WC gives BaMnGa2Ge [P4/mmm] a volume of 20.6 Å³/atom.

rVV10 predicts that BiSbTe5 [Cm] (remark: doubtful: the gap is so narrow that the bands may be inverted) has a mean electron mass of 0.18 m_e.

vdW-DF-C09 gives YNbO4 (yttrium niobate) [Cmcm] a mean electron mass of 0.90 m_e.

r2SCAN meta-GGA predicts that RbFeO6Cl [P312] has an energy of formation of -0.51 eV/atom.